Sn14SiC in I-42m
functional: LDA
remark: doubtful: it includes the strain energy of another functional's geometry
alloy formation enthalpy from the P-4m2 parent compounds Sn7Si and Sn7C: -21.27 meV/atom